Computed values

r²SCAN+rVV10 gives the reaction O-H* + MoO2Cl2 → O-MoO2Cl* + HCl at a full inhibitor layer of trimethoxy(propyl)silane (bound by Si(nPr)(OMe)3 + H* → SiC5H13O2* + CH4O; 0.7 per nm²) on methylated amorphous SiO$_2$ with 2.8 Si-CH$_3$/nm² and 1.4 OH/nm² (model of SiOCH) (supercell area of 1.45 nm²) (remark: one patch of a glass that a learned potential made; the slab may have a lower form) a q$_{Bader}$ of the reacting O atom at the transition state of -1.43 e, a q$_{Bader}$ of the reacting H atom at the transition state of 0.50 e, a q$_{Bader}$ of the reacting Mo atom at the transition state of 2.55 e and a q$_{Bader}$ of the reacting Cl atom at the transition state of -0.52 e.
r²SCAN+rVV10 gives the reaction O-H* + WOCl4 → O-WOCl3* + HCl on amorphous Al2O3 with 7.2 OH per nm² (1.11 nm² cell) (remark: one patch of a glass that a learned potential made; other bonds change too; the slab has a lower form) a q$_{Bader}$ of the reacting O atom at the transition state of -1.23 e, a q$_{Bader}$ of the reacting H atom at the transition state of 0.53 e, a q$_{Bader}$ of the reacting W atom at the transition state of 2.75 e and a q$_{Bader}$ of the reacting Cl atom at the transition state of -0.61 e.
r²SCAN+rVV10 gives the reaction AsH3 → AsH2* + H* on a-HfO$_2$ slab with 6.7 surface OH per nm² (supercell area of 1.19 nm²) (remark: one patch of a glass that a learned potential made) a q$_{Bader}$ of the reacting O atom at the transition state of -1.31 e, a q$_{Bader}$ of the reacting Hf atom at the transition state of 2.65 e, a q$_{Bader}$ of the reacting As atom at the transition state of 1.03 e and a q$_{Bader}$ of the reacting H atom at the transition state of -0.45 e.